{"formula": "Ir(acac)3 adsorbed on Ir(111) precovered with 3.1 C2H5 per nm²", "case": "1.61 nm² cell, acac: acetylacetonate", "xc": "rev-vdW-DF2", "remark": "this method missed its lab check on clean surfaces", "surface binding energy of the adsorbate, E_b (negative if bound) [eV]": -1.31, "change in adsorbate binding energy from the clean surface (positive = weakened, negative = strengthened) [eV]": 0.91}
{"formula": "BCl3* on Rh(100)", "xc": "optB88-vdW//rev-vdW-DF2", "remark": "the same calculation in rev-vdW-DF2 missed its lab check", "surface binding energy of the adsorbate, E_b (negative if bound) [eV]": -1.56, "formation energy relative to HCl(g), BH3(g) and H2(g) [eV]": -3.99}